{"compound": "a-InGaZnO4 cooled at a rate of 3 × 10¹² K/s", "system": "Ga atom (bonded to 4 O; 3.19 Å from the defect) at interstitial H (charge +1; as a hydroxyl; nearest metals Ga at 2.3 Å, Ga at 2.6 Å, In at 2.8 Å, In at 3.1 Å and In at 3.1 Å)", "method": "LAK on r2SCAN geometries", "remark": "such values missed their lab check; a learned potential made the glass", "⁷¹Ga quadrupole coupling constant (C_Q) [MHz]": -9.1}